Computed values

Task: estimate the r2SCAN+rVV10, Reuss's bound at 300 K result for MgZn2Te3 [Cc].
Answer: Reuss bulk modulus at 300 K by r2SCAN with dispersion forces 45.8 GPa

Task: estimate the r2SCAN+rVV10, Reuss's bound at 300 K result for AlCuTeSe [Cc].
Answer: Reuss bulk modulus at 300 K by r2SCAN with dispersion forces 63.5 GPa

Task: estimate the r2SCAN+rVV10, Reuss's bound at 300 K result for Te4O9 [R-3].
Answer: Reuss bulk modulus at 300 K by r2SCAN with dispersion forces 39.5 GPa

Task: estimate the r2SCAN+rVV10, Reuss's bound at 300 K result for NaCl-type scandium bismuthide.
Answer: Reuss bulk modulus at 300 K by r2SCAN with dispersion forces 63.0 GPa